amorphous SiO2 with 4.1 F per nm², reaction SiMe3(NMe2) → SiMe3* + NMe2* (opening one of the surface's Si-O bonds; SiMe3(NMe2) = (dimethylamino)trimethylsilane), 1.45 nm² cell; ωB97M-V//r2SCAN+rVV10 (remark: r2SCAN+rVV10 missed its lab check on barriers; an unconfirmed saddle; one patch of a glass that a learned potential made; the slab has a lower form); barrier height measured from the adsorbed state 1.01 eV; ΔETS (vs. separated reactants) 0.28 eV
bare molybdenum(110), reaction Mo(NMe2)4 → C8H23MoN4* + H* (by C-H scission; Mo(NMe2)4 = tetrakis(dimethylamido)molybdenum) at a full inhibitor layer of bis(dimethylamino)dimethylsilane (bound by SiMe2(NMe2)2 → SiC6H17N2* + ½ H2; 2.0 per nm²), supercell area of 1.54 nm²; r2SCAN+rVV10 (remark: not checked against measurements; a product has no bond to the surface, and might desorb; the inhibitors move aside, over an unknown barrier); ΔE_rxn (separated reactants → adsorbed products) 0.04 eV
NiAl (Pm3̄m), vacancy-mediated migration of platinum, substitutional on the Ni site, paired with V_Ni; PBEsol on r2SCAN geometries (remark: not checked against measurements); solute–vacancy binding energy (positive = attractive) 0.10 eV
gas-phase reaction SiH3I → SiH3 + I; a collision-limit estimate on CCSD(T)//PBE0-D3(BJ) with Lindemann falloff (remark: not checked against measurements); log k upper limit (base 10, k in s⁻¹) at 300 °C and 100 Pa N₂ -14.1